First-principles data

r²SCAN run on monoclinic hafnium tungsten oxide HfWO4 in Pc finished: lattice constant a = 5.024 Å, lattice constant b = 5.043 Å, lattice constant c = 5.298 Å